Relaxed structures from a DFT study of these cases:
- a 2-atom Zn cluster on Mo(110)
- a single Zn adatom on Mo(110)
- a 3-atom Zn cluster on Mo(110)
- a 4-atom Zn cluster on Mo(110)
- a 5-atom Zn cluster on Mo(110)
- a 6-atom Zn cluster on Mo(110)

They can include metastable forms and reference structures, such as a clean host or a free molecule. Learned potentials proposed many of the starting structures, and made any amorphous part.

A slab (Mo96Zn2), relaxed in RPBE with the first 48 atoms held:
98
Lattice="10.9981 -7.7769 0 7.3321 10.3691 0 0 0 25.4533" pbc="T T F"
Mo 7.332 -5.185 2.02
Mo 10.081 -5.185 2.02
Mo 3.667 -2.592 2.02
Mo 6.416 -2.592 2.02
Mo 9.165 -2.592 2.02
Mo 11.915 -2.592 2.02
Mo 0 0 2.02
Mo 2.749 0 2.02
Mo 5.499 0 2.02
Mo 8.248 0 2.02
Mo 10.998 0 2.02
Mo 13.748 0 2.02
Mo 1.833 2.592 2.02
Mo 4.583 2.592 2.02
Mo 7.332 2.592 2.02
Mo 10.081 2.592 2.02
Mo 12.832 2.592 2.02
Mo 15.581 2.592 2.02
Mo 3.667 5.185 2.02
Mo 6.416 5.185 2.02
Mo 9.165 5.185 2.02
Mo 11.915 5.185 2.02
Mo 5.499 7.777 2.02
Mo 8.248 7.777 2.02
Mo 9.165 -6.481 4.265
Mo 5.499 -3.889 4.265
Mo 8.248 -3.889 4.265
Mo 10.998 -3.889 4.265
Mo 1.833 -1.296 4.265
Mo 4.583 -1.296 4.265
Mo 7.332 -1.296 4.265
Mo 10.081 -1.296 4.265
Mo 12.832 -1.296 4.265
Mo 0.916 1.296 4.265
Mo 3.667 1.296 4.265
Mo 6.416 1.296 4.265
Mo 9.165 1.296 4.265
Mo 11.915 1.296 4.265
Mo 14.664 1.296 4.265
Mo 2.749 3.889 4.265
Mo 5.499 3.889 4.265
Mo 8.248 3.889 4.265
Mo 10.998 3.889 4.265
Mo 13.748 3.889 4.265
Mo 4.583 6.48 4.265
Mo 7.332 6.48 4.265
Mo 10.081 6.48 4.265
Mo 6.416 9.073 4.265
Mo 10.082 -5.185 6.515
Mo 3.667 -2.59 6.521
Mo 6.423 -2.598 6.525
Mo 9.161 -2.585 6.515
Mo 11.919 -2.585 6.505
Mo 2.741 0.006 6.525
Mo 5.497 -0.002 6.521
Mo 8.248 -0.002 6.518
Mo 10.997 0.003 6.52
Mo 13.748 -0.001 6.52
Mo 1.842 2.591 6.515
Mo 4.581 2.591 6.518
Mo 7.332 2.592 6.518
Mo 10.081 2.593 6.52
Mo 12.827 2.591 6.519
Mo 15.575 2.586 6.505
Mo 3.669 5.184 6.52
Mo 6.416 5.184 6.52
Mo 9.165 5.185 6.518
Mo 11.916 5.186 6.518
Mo 14.656 5.187 6.514
Mo 5.499 7.774 6.52
Mo 8.25 7.778 6.518
Mo 7.336 10.361 6.514
Mo 11.906 -6.475 8.713
Mo 5.503 -3.886 8.671
Mo 8.256 -3.893 8.714
Mo 11.017 -3.862 8.656
Mo 1.833 -1.291 8.671
Mo 4.582 -1.296 8.666
Mo 7.331 -1.301 8.671
Mo 10.072 -1.294 8.671
Mo 12.831 -1.297 8.654
Mo 3.661 1.294 8.671
Mo 6.414 1.294 8.666
Mo 9.161 1.295 8.665
Mo 11.915 1.296 8.667
Mo 14.663 1.295 8.654
Mo 2.754 3.88 8.671
Mo 5.499 3.884 8.665
Mo 8.248 3.888 8.662
Mo 10.997 3.892 8.665
Mo 13.742 3.896 8.667
Mo 16.476 3.859 8.653
Mo 4.582 6.481 8.667
Mo 7.336 6.481 8.665
Mo 10.083 6.483 8.666
Mo 6.425 9.07 8.67
Zn 10.081 -5.183 10.771
Zn 10.312 -4.975 13.393

A slab (Mo96Zn2), relaxed in PBEsol with the first 48 atoms held:
98
Lattice="10.8412 -7.6659 0 7.2275 10.2212 0 0 0 25.0901" pbc="T T F"
Mo 7.227 -5.111 1.991
Mo 9.938 -5.111 1.991
Mo 3.614 -2.555 1.991
Mo 6.324 -2.555 1.991
Mo 9.034 -2.555 1.991
Mo 11.745 -2.555 1.991
Mo 0 0 1.991
Mo 2.71 0 1.991
Mo 5.42 0 1.991
Mo 8.13 0 1.991
Mo 10.841 0 1.991
Mo 13.552 0 1.991
Mo 1.807 2.555 1.991
Mo 4.517 2.555 1.991
Mo 7.227 2.555 1.991
Mo 9.937 2.555 1.991
Mo 12.649 2.555 1.991
Mo 15.359 2.555 1.991
Mo 3.614 5.111 1.991
Mo 6.324 5.111 1.991
Mo 9.035 5.111 1.991
Mo 11.745 5.111 1.991
Mo 5.42 7.666 1.991
Mo 8.13 7.666 1.991
Mo 9.034 -6.388 4.205
Mo 5.42 -3.833 4.205
Mo 8.13 -3.833 4.205
Mo 10.841 -3.833 4.205
Mo 1.807 -1.277 4.205
Mo 4.517 -1.277 4.205
Mo 7.227 -1.278 4.205
Mo 9.938 -1.278 4.205
Mo 12.649 -1.277 4.205
Mo 0.903 1.277 4.205
Mo 3.614 1.277 4.205
Mo 6.324 1.277 4.205
Mo 9.034 1.277 4.205
Mo 11.745 1.277 4.205
Mo 14.455 1.277 4.205
Mo 2.71 3.833 4.205
Mo 5.42 3.833 4.205
Mo 8.13 3.833 4.205
Mo 10.841 3.833 4.205
Mo 13.552 3.833 4.205
Mo 4.517 6.388 4.205
Mo 7.227 6.388 4.205
Mo 9.938 6.388 4.205
Mo 6.324 8.944 4.205
Mo 9.938 -5.111 6.417
Mo 3.615 -2.554 6.425
Mo 6.331 -2.56 6.428
Mo 9.029 -2.548 6.42
Mo 11.751 -2.546 6.405
Mo 2.704 0.005 6.429
Mo 5.42 -0.002 6.425
Mo 8.13 -0.001 6.422
Mo 10.84 0.004 6.422
Mo 13.552 0 6.421
Mo 15.352 2.547 6.407
Mo 1.815 2.553 6.42
Mo 4.516 2.554 6.422
Mo 7.227 2.555 6.421
Mo 9.936 2.556 6.423
Mo 12.644 2.555 6.423
Mo 3.617 5.11 6.422
Mo 6.325 5.11 6.423
Mo 9.034 5.111 6.421
Mo 11.745 5.112 6.422
Mo 14.446 5.114 6.418
Mo 5.422 7.662 6.423
Mo 8.132 7.667 6.423
Mo 7.232 10.213 6.418
Mo 10.867 -3.795 8.528
Mo 4.519 -1.278 8.546
Mo 9.928 -1.275 8.55
Mo 12.648 -1.279 8.529
Mo 6.324 1.276 8.545
Mo 9.03 1.277 8.544
Mo 11.745 1.278 8.546
Mo 14.455 1.278 8.531
Mo 5.42 3.829 8.544
Mo 8.13 3.833 8.54
Mo 10.841 3.837 8.545
Mo 16.231 3.792 8.523
Mo 4.517 6.389 8.547
Mo 7.232 6.39 8.545
Mo 9.94 6.39 8.544
Mo 11.735 -6.381 8.593
Mo 5.427 -3.831 8.55
Mo 8.14 -3.839 8.597
Mo 1.809 -1.271 8.55
Mo 7.227 -1.284 8.55
Mo 3.609 1.274 8.55
Mo 2.715 3.824 8.551
Mo 13.544 3.841 8.551
Mo 6.334 8.943 8.552
Zn 9.943 -5.114 10.536
Zn 9.585 -5.36 12.95

A slab (Mo96Zn3), relaxed in r2SCAN+rVV10 with the first 48 atoms held:
99
Lattice="10.8887 -7.6995 0 7.2591 10.266 0 0 0 25.2" pbc="T T F"
Mo 7.259 -5.133 2
Mo 9.981 -5.133 2
Mo 3.63 -2.566 2
Mo 6.352 -2.566 2
Mo 9.074 -2.566 2
Mo 11.796 -2.566 2
Mo 0 0 2
Mo 2.722 0 2
Mo 5.444 0 2
Mo 8.166 0 2
Mo 10.889 0 2
Mo 13.611 0 2
Mo 1.815 2.566 2
Mo 4.537 2.566 2
Mo 7.259 2.566 2
Mo 9.981 2.566 2
Mo 12.704 2.566 2
Mo 15.426 2.566 2
Mo 3.63 5.133 2
Mo 6.352 5.133 2
Mo 9.074 5.133 2
Mo 11.796 5.133 2
Mo 5.444 7.7 2
Mo 8.166 7.7 2
Mo 9.074 -6.416 4.223
Mo 5.444 -3.85 4.223
Mo 8.166 -3.85 4.223
Mo 10.889 -3.85 4.223
Mo 1.815 -1.283 4.223
Mo 4.537 -1.283 4.223
Mo 7.259 -1.283 4.223
Mo 9.981 -1.283 4.223
Mo 12.704 -1.283 4.223
Mo 0.907 1.283 4.223
Mo 3.63 1.283 4.223
Mo 6.352 1.283 4.223
Mo 9.074 1.283 4.223
Mo 11.796 1.283 4.223
Mo 14.518 1.283 4.223
Mo 2.722 3.85 4.223
Mo 5.444 3.85 4.223
Mo 8.166 3.85 4.223
Mo 10.889 3.85 4.223
Mo 13.611 3.85 4.223
Mo 4.537 6.416 4.223
Mo 7.259 6.416 4.223
Mo 9.981 6.416 4.223
Mo 6.352 8.983 4.223
Mo 12.693 -5.145 6.442
Mo 3.634 -2.57 6.449
Mo 14.504 -2.557 6.443
Mo 2.72 -0.009 6.436
Mo 16.341 0.014 6.442
Mo 4.531 2.562 6.447
Mo 7.265 2.562 6.447
Mo 6.354 5.14 6.447
Mo 8.174 7.705 6.437
Mo 10.886 -7.697 6.454
Mo 7.257 -5.131 6.451
Mo 9.975 -5.129 6.452
Mo 6.355 -2.564 6.451
Mo 9.077 -2.561 6.453
Mo 11.797 -2.568 6.457
Mo 5.452 -0.002 6.457
Mo 8.165 0.006 6.461
Mo 10.897 -0.006 6.466
Mo 13.612 -0.001 6.457
Mo 9.975 2.566 6.461
Mo 12.7 2.561 6.453
Mo 15.42 2.571 6.452
Mo 9.078 5.127 6.457
Mo 11.795 5.129 6.451
Mo 9.061 -6.407 8.59
Mo 11.783 -6.416 8.582
Mo 13.549 -3.921 8.608
Mo 5.445 -3.85 8.583
Mo 8.166 -3.85 8.587
Mo 10.859 -3.838 8.598
Mo 1.818 -1.286 8.565
Mo 4.552 -1.294 8.6
Mo 7.256 -1.28 8.589
Mo 9.998 -1.289 8.591
Mo 15.472 -1.201 8.608
Mo 3.614 1.222 8.589
Mo 6.336 1.269 8.641
Mo 9.056 1.296 8.589
Mo 11.807 1.269 8.591
Mo 14.497 1.307 8.598
Mo 17.235 1.295 8.582
Mo 5.462 3.837 8.562
Mo 8.175 3.869 8.641
Mo 10.885 3.851 8.589
Mo 13.611 3.851 8.587
Mo 9.997 6.406 8.6
Mo 7.311 6.451 8.589
Mo 12.73 -1.302 8.664
Zn 14.465 -2.529 10.587
Zn 4.444 2.663 10.603
Zn 6.229 5.188 10.603

A slab (Mo96Zn3), relaxed in r2SCAN+rVV10 with the first 48 atoms held:
99
Lattice="10.8887 -7.6995 0 7.2591 10.266 0 0 0 25.2" pbc="T T F"
Mo 7.259 -5.133 2
Mo 9.981 -5.133 2
Mo 3.63 -2.566 2
Mo 6.352 -2.566 2
Mo 9.074 -2.566 2
Mo 11.796 -2.566 2
Mo 0 0 2
Mo 2.722 0 2
Mo 5.444 0 2
Mo 8.166 0 2
Mo 10.889 0 2
Mo 13.611 0 2
Mo 1.815 2.566 2
Mo 4.537 2.566 2
Mo 7.259 2.566 2
Mo 9.981 2.566 2
Mo 12.704 2.566 2
Mo 15.426 2.566 2
Mo 3.63 5.133 2
Mo 6.352 5.133 2
Mo 9.074 5.133 2
Mo 11.796 5.133 2
Mo 5.444 7.7 2
Mo 8.166 7.7 2
Mo 9.074 -6.416 4.223
Mo 5.444 -3.85 4.223
Mo 8.166 -3.85 4.223
Mo 10.889 -3.85 4.223
Mo 1.815 -1.283 4.223
Mo 4.537 -1.283 4.223
Mo 7.259 -1.283 4.223
Mo 9.981 -1.283 4.223
Mo 12.704 -1.283 4.223
Mo 0.907 1.283 4.223
Mo 3.63 1.283 4.223
Mo 6.352 1.283 4.223
Mo 9.074 1.283 4.223
Mo 11.796 1.283 4.223
Mo 14.518 1.283 4.223
Mo 2.722 3.85 4.223
Mo 5.444 3.85 4.223
Mo 8.166 3.85 4.223
Mo 10.889 3.85 4.223
Mo 13.611 3.85 4.223
Mo 4.537 6.416 4.223
Mo 7.259 6.416 4.223
Mo 9.981 6.416 4.223
Mo 6.352 8.983 4.223
Mo 9.975 -5.127 6.447
Mo 12.698 -5.132 6.447
Mo 2.716 -0.012 6.445
Mo 4.537 2.566 6.446
Mo 7.265 2.565 6.447
Mo 9.987 2.561 6.446
Mo 18.134 2.557 6.434
Mo 6.358 5.145 6.445
Mo 9.087 5.143 6.433
Mo 7.264 -5.131 6.451
Mo 3.638 -2.567 6.453
Mo 6.359 -2.566 6.456
Mo 9.085 -2.568 6.465
Mo 11.799 -2.568 6.462
Mo 5.436 0 6.453
Mo 8.163 0.002 6.463
Mo 10.877 0.002 6.465
Mo 13.603 0 6.456
Mo 16.325 0.001 6.453
Mo 12.699 2.565 6.451
Mo 15.418 2.568 6.45
Mo 3.638 5.133 6.453
Mo 11.804 5.131 6.45
Mo 8.166 7.699 6.454
Mo 11.737 -6.456 8.566
Mo 9.059 -6.405 8.595
Mo 5.45 -3.855 8.592
Mo 8.182 -3.85 8.59
Mo 4.546 -1.319 8.594
Mo 7.264 -1.296 8.601
Mo 9.981 -1.282 8.595
Mo 12.698 -1.269 8.6
Mo 15.415 -1.249 8.594
Mo 3.579 1.197 8.608
Mo 6.295 1.217 8.628
Mo 11.78 1.284 8.59
Mo 14.513 1.289 8.592
Mo 17.23 1.288 8.575
Mo 10.903 3.837 8.594
Mo 13.612 3.849 8.584
Mo 2.777 3.915 8.626
Mo 5.496 3.935 8.607
Mo 8.226 3.89 8.566
Mo 7.255 6.431 8.586
Mo 9.992 6.411 8.575
Mo 9.078 8.968 8.586
Mo 10.93 -3.878 8.656
Mo 9.031 1.311 8.656
Zn 1.915 2.466 10.579
Zn 4.537 2.566 10.592
Zn 7.158 2.669 10.579

A slab (Mo96Zn3), relaxed in r2SCAN+rVV10 with the first 48 atoms held:
99
Lattice="10.8887 -7.6995 0 7.2591 10.266 0 0 0 25.2" pbc="T T F"
Mo 7.259 -5.133 2
Mo 9.981 -5.133 2
Mo 3.63 -2.566 2
Mo 6.352 -2.566 2
Mo 9.074 -2.566 2
Mo 11.796 -2.566 2
Mo 0 0 2
Mo 2.722 0 2
Mo 5.444 0 2
Mo 8.166 0 2
Mo 10.889 0 2
Mo 13.611 0 2
Mo 1.815 2.566 2
Mo 4.537 2.566 2
Mo 7.259 2.566 2
Mo 9.981 2.566 2
Mo 12.704 2.566 2
Mo 15.426 2.566 2
Mo 3.63 5.133 2
Mo 6.352 5.133 2
Mo 9.074 5.133 2
Mo 11.796 5.133 2
Mo 5.444 7.7 2
Mo 8.166 7.7 2
Mo 9.074 -6.416 4.223
Mo 5.444 -3.85 4.223
Mo 8.166 -3.85 4.223
Mo 10.889 -3.85 4.223
Mo 1.815 -1.283 4.223
Mo 4.537 -1.283 4.223
Mo 7.259 -1.283 4.223
Mo 9.981 -1.283 4.223
Mo 12.704 -1.283 4.223
Mo 0.907 1.283 4.223
Mo 3.63 1.283 4.223
Mo 6.352 1.283 4.223
Mo 9.074 1.283 4.223
Mo 11.796 1.283 4.223
Mo 14.518 1.283 4.223
Mo 2.722 3.85 4.223
Mo 5.444 3.85 4.223
Mo 8.166 3.85 4.223
Mo 10.889 3.85 4.223
Mo 13.611 3.85 4.223
Mo 4.537 6.416 4.223
Mo 7.259 6.416 4.223
Mo 9.981 6.416 4.223
Mo 6.352 8.983 4.223
Mo 7.244 -5.122 6.439
Mo 9.986 -5.124 6.435
Mo 11.802 -2.558 6.444
Mo 0.013 -0.009 6.439
Mo 13.605 -0.008 6.444
Mo 15.419 2.559 6.435
Mo 3.63 -2.567 6.458
Mo 6.355 -2.569 6.457
Mo 9.072 -2.561 6.458
Mo 2.718 0.002 6.457
Mo 5.444 -0.001 6.455
Mo 8.165 0 6.452
Mo 10.887 0.001 6.456
Mo 1.821 2.566 6.458
Mo 4.538 2.565 6.453
Mo 7.259 2.566 6.452
Mo 9.981 2.568 6.452
Mo 12.697 2.567 6.458
Mo 3.631 5.132 6.456
Mo 6.354 5.133 6.453
Mo 9.075 5.134 6.455
Mo 11.8 5.131 6.457
Mo 5.447 7.694 6.458
Mo 8.164 7.702 6.457
Mo 9.069 -6.413 8.514
Mo 5.446 -3.85 8.593
Mo 8.167 -3.847 8.625
Mo 10.902 -3.831 8.601
Mo 1.814 -1.283 8.591
Mo 4.535 -1.287 8.591
Mo 7.254 -1.281 8.591
Mo 9.972 -1.279 8.595
Mo 12.704 -1.284 8.574
Mo 0.91 1.286 8.622
Mo 3.633 1.279 8.591
Mo 6.351 1.282 8.587
Mo 9.073 1.284 8.587
Mo 11.789 1.291 8.595
Mo 14.504 1.264 8.6
Mo 2.73 3.842 8.595
Mo 5.446 3.848 8.587
Mo 13.609 3.848 8.624
Mo 8.168 3.851 8.586
Mo 10.885 3.854 8.591
Mo 4.546 6.411 8.595
Mo 7.265 6.414 8.592
Mo 9.984 6.419 8.591
Mo 6.351 8.978 8.622
Zn 9.947 -5.209 10.634
Zn 15.509 2.607 10.634
Zn 9.116 -6.447 12.653

A slab (Mo96Zn3), relaxed in r2SCAN+rVV10 with the first 48 atoms held:
99
Lattice="10.8887 -7.6995 0 7.2591 10.266 0 0 0 25.2" pbc="T T F"
Mo 7.259 -5.133 2
Mo 9.981 -5.133 2
Mo 3.63 -2.566 2
Mo 6.352 -2.566 2
Mo 9.074 -2.566 2
Mo 11.796 -2.566 2
Mo 0 0 2
Mo 2.722 0 2
Mo 5.444 0 2
Mo 8.166 0 2
Mo 10.889 0 2
Mo 13.611 0 2
Mo 1.815 2.566 2
Mo 4.537 2.566 2
Mo 7.259 2.566 2
Mo 9.981 2.566 2
Mo 12.704 2.566 2
Mo 15.426 2.566 2
Mo 3.63 5.133 2
Mo 6.352 5.133 2
Mo 9.074 5.133 2
Mo 11.796 5.133 2
Mo 5.444 7.7 2
Mo 8.166 7.7 2
Mo 9.074 -6.416 4.223
Mo 5.444 -3.85 4.223
Mo 8.166 -3.85 4.223
Mo 10.889 -3.85 4.223
Mo 1.815 -1.283 4.223
Mo 4.537 -1.283 4.223
Mo 7.259 -1.283 4.223
Mo 9.981 -1.283 4.223
Mo 12.704 -1.283 4.223
Mo 0.907 1.283 4.223
Mo 3.63 1.283 4.223
Mo 6.352 1.283 4.223
Mo 9.074 1.283 4.223
Mo 11.796 1.283 4.223
Mo 14.518 1.283 4.223
Mo 2.722 3.85 4.223
Mo 5.444 3.85 4.223
Mo 8.166 3.85 4.223
Mo 10.889 3.85 4.223
Mo 13.611 3.85 4.223
Mo 4.537 6.416 4.223
Mo 7.259 6.416 4.223
Mo 9.981 6.416 4.223
Mo 6.352 8.983 4.223
Mo 11.789 -2.576 6.438
Mo 0.008 0.009 6.433
Mo 8.167 0.003 6.449
Mo 13.601 0.001 6.449
Mo 15.429 2.578 6.438
Mo 3.627 5.127 6.443
Mo 5.45 7.697 6.449
Mo 8.172 7.695 6.45
Mo 7.255 -5.131 6.454
Mo 9.98 -5.131 6.454
Mo 6.35 -2.566 6.454
Mo 9.07 -2.566 6.454
Mo 2.725 -0.002 6.452
Mo 5.446 -0.001 6.453
Mo 10.882 0.005 6.451
Mo 1.815 2.564 6.453
Mo 4.541 2.565 6.454
Mo 7.261 2.57 6.456
Mo 9.99 2.563 6.462
Mo 12.707 2.566 6.461
Mo 6.352 5.133 6.456
Mo 9.065 5.137 6.465
Mo 11.794 5.13 6.455
Mo 10.888 7.696 6.45
Mo 9.067 -6.403 8.583
Mo 8.16 -3.851 8.59
Mo 5.443 -3.849 8.587
Mo 10.889 -3.848 8.579
Mo 1.831 -1.294 8.592
Mo 4.534 -1.286 8.583
Mo 7.26 -1.28 8.583
Mo 9.966 -1.271 8.591
Mo 12.668 -1.326 8.578
Mo 0.908 1.282 8.574
Mo 3.638 1.283 8.59
Mo 6.353 1.282 8.587
Mo 9.085 1.285 8.59
Mo 14.566 1.339 8.61
Mo 2.723 3.836 8.586
Mo 5.454 3.844 8.598
Mo 10.894 3.842 8.592
Mo 8.159 3.857 8.591
Mo 13.598 3.855 8.6
Mo 4.501 6.352 8.588
Mo 9.969 6.416 8.589
Mo 6.398 9.014 8.576
Mo 11.804 1.272 8.66
Mo 7.231 6.439 8.664
Zn 13.508 0.067 10.609
Zn 16.284 0.086 10.606
Zn 14.898 -0.691 12.545

A slab (Mo96Zn3), relaxed in RPBE with the first 48 atoms held:
99
Lattice="10.9981 -7.7769 0 7.3321 10.3691 0 0 0 25.4533" pbc="T T F"
Mo 7.332 -5.185 2.02
Mo 10.081 -5.185 2.02
Mo 3.667 -2.592 2.02
Mo 6.416 -2.592 2.02
Mo 9.165 -2.592 2.02
Mo 11.915 -2.592 2.02
Mo 0 0 2.02
Mo 2.749 0 2.02
Mo 5.499 0 2.02
Mo 8.248 0 2.02
Mo 10.998 0 2.02
Mo 13.748 0 2.02
Mo 1.833 2.592 2.02
Mo 4.583 2.592 2.02
Mo 7.332 2.592 2.02
Mo 10.081 2.592 2.02
Mo 12.832 2.592 2.02
Mo 15.581 2.592 2.02
Mo 3.667 5.185 2.02
Mo 6.416 5.185 2.02
Mo 9.165 5.185 2.02
Mo 11.915 5.185 2.02
Mo 5.499 7.777 2.02
Mo 8.248 7.777 2.02
Mo 9.165 -6.481 4.265
Mo 5.499 -3.889 4.265
Mo 8.248 -3.889 4.265
Mo 10.998 -3.889 4.265
Mo 1.833 -1.296 4.265
Mo 4.583 -1.296 4.265
Mo 7.332 -1.296 4.265
Mo 10.081 -1.296 4.265
Mo 12.832 -1.296 4.265
Mo 0.916 1.296 4.265
Mo 3.667 1.296 4.265
Mo 6.416 1.296 4.265
Mo 9.165 1.296 4.265
Mo 11.915 1.296 4.265
Mo 14.664 1.296 4.265
Mo 2.749 3.889 4.265
Mo 5.499 3.889 4.265
Mo 8.248 3.889 4.265
Mo 10.998 3.889 4.265
Mo 13.748 3.889 4.265
Mo 4.583 6.48 4.265
Mo 7.332 6.48 4.265
Mo 10.081 6.48 4.265
Mo 6.416 9.073 4.265
Mo 10.994 -7.774 6.52
Mo 7.33 -5.183 6.517
Mo 10.077 -5.18 6.52
Mo 3.671 -2.596 6.515
Mo 6.42 -2.59 6.515
Mo 9.169 -2.586 6.518
Mo 11.915 -2.595 6.523
Mo 14.651 -2.583 6.508
Mo 2.747 -0.008 6.503
Mo 5.506 -0.003 6.522
Mo 8.246 0.007 6.524
Mo 11.005 -0.005 6.529
Mo 13.75 0 6.523
Mo 1.825 2.583 6.51
Mo 4.579 2.59 6.511
Mo 7.338 2.588 6.513
Mo 10.074 2.593 6.524
Mo 12.826 2.587 6.518
Mo 15.575 2.595 6.52
Mo 6.417 5.189 6.511
Mo 9.169 5.179 6.522
Mo 11.914 5.18 6.515
Mo 5.505 7.787 6.51
Mo 8.255 7.782 6.503
Mo 1.835 -1.298 8.643
Mo 9.153 -6.472 8.668
Mo 11.903 -6.481 8.662
Mo 13.698 -3.953 8.693
Mo 5.501 -3.89 8.662
Mo 8.246 -3.889 8.665
Mo 10.972 -3.879 8.673
Mo 4.598 -1.306 8.674
Mo 7.332 -1.294 8.668
Mo 10.092 -1.299 8.669
Mo 12.847 -1.308 8.735
Mo 15.625 -1.228 8.693
Mo 3.653 1.244 8.668
Mo 6.404 1.28 8.718
Mo 9.148 1.308 8.67
Mo 11.92 1.287 8.669
Mo 14.647 1.318 8.673
Mo 17.41 1.307 8.662
Mo 5.51 3.881 8.653
Mo 8.26 3.904 8.718
Mo 10.996 3.888 8.668
Mo 13.747 3.891 8.665
Mo 7.376 6.51 8.668
Mo 10.096 6.47 8.674
Zn 14.509 -2.483 10.761
Zn 4.504 2.663 10.766
Zn 6.323 5.234 10.765

A slab (Mo96Zn3), relaxed in PBEsol with the first 48 atoms held:
99
Lattice="10.8412 -7.6659 0 7.2275 10.2212 0 0 0 25.0901" pbc="T T F"
Mo 7.227 -5.111 1.991
Mo 9.938 -5.111 1.991
Mo 3.614 -2.555 1.991
Mo 6.324 -2.555 1.991
Mo 9.034 -2.555 1.991
Mo 11.745 -2.555 1.991
Mo 0 0 1.991
Mo 2.71 0 1.991
Mo 5.42 0 1.991
Mo 8.13 0 1.991
Mo 10.841 0 1.991
Mo 13.552 0 1.991
Mo 1.807 2.555 1.991
Mo 4.517 2.555 1.991
Mo 7.227 2.555 1.991
Mo 9.937 2.555 1.991
Mo 12.649 2.555 1.991
Mo 15.359 2.555 1.991
Mo 3.614 5.111 1.991
Mo 6.324 5.111 1.991
Mo 9.035 5.111 1.991
Mo 11.745 5.111 1.991
Mo 5.42 7.666 1.991
Mo 8.13 7.666 1.991
Mo 9.034 -6.388 4.205
Mo 5.42 -3.833 4.205
Mo 8.13 -3.833 4.205
Mo 10.841 -3.833 4.205
Mo 1.807 -1.277 4.205
Mo 4.517 -1.277 4.205
Mo 7.227 -1.278 4.205
Mo 9.938 -1.278 4.205
Mo 12.649 -1.277 4.205
Mo 0.903 1.277 4.205
Mo 3.614 1.277 4.205
Mo 6.324 1.277 4.205
Mo 9.034 1.277 4.205
Mo 11.745 1.277 4.205
Mo 14.455 1.277 4.205
Mo 2.71 3.833 4.205
Mo 5.42 3.833 4.205
Mo 8.13 3.833 4.205
Mo 10.841 3.833 4.205
Mo 13.552 3.833 4.205
Mo 4.517 6.388 4.205
Mo 7.227 6.388 4.205
Mo 9.938 6.388 4.205
Mo 6.324 8.944 4.205
Mo 10.838 -7.663 6.424
Mo 7.226 -5.109 6.42
Mo 9.933 -5.105 6.422
Mo 12.639 -5.121 6.41
Mo 3.618 -2.558 6.419
Mo 6.328 -2.553 6.418
Mo 11.747 -2.556 6.429
Mo 9.038 -2.549 6.421
Mo 14.442 -2.546 6.411
Mo 2.707 -0.008 6.405
Mo 5.428 -0.002 6.425
Mo 8.128 0.007 6.428
Mo 10.848 -0.005 6.433
Mo 13.553 -0.002 6.429
Mo 16.269 0.012 6.41
Mo 12.643 2.549 6.421
Mo 4.511 2.551 6.413
Mo 7.232 2.552 6.418
Mo 9.93 2.556 6.428
Mo 15.352 2.557 6.422
Mo 6.326 5.119 6.413
Mo 9.038 5.104 6.425
Mo 11.744 5.106 6.418
Mo 8.138 7.671 6.404
Mo 9.022 -6.38 8.544
Mo 11.732 -6.388 8.54
Mo 5.422 -3.834 8.537
Mo 8.13 -3.833 8.542
Mo 1.809 -1.279 8.52
Mo 7.225 -1.275 8.544
Mo 9.951 -1.282 8.545
Mo 3.602 1.22 8.544
Mo 9.015 1.291 8.545
Mo 11.753 1.266 8.544
Mo 17.161 1.289 8.54
Mo 5.435 3.823 8.513
Mo 10.838 3.834 8.544
Mo 13.551 3.834 8.542
Mo 7.277 6.419 8.544
Mo 13.494 -3.9 8.566
Mo 10.812 -3.826 8.553
Mo 4.531 -1.288 8.553
Mo 12.672 -1.294 8.614
Mo 15.402 -1.201 8.567
Mo 6.31 1.262 8.598
Mo 14.438 1.303 8.553
Mo 8.14 3.851 8.598
Mo 9.952 6.378 8.553
Zn 14.353 -2.483 10.562
Zn 4.424 2.658 10.561
Zn 6.197 5.165 10.562
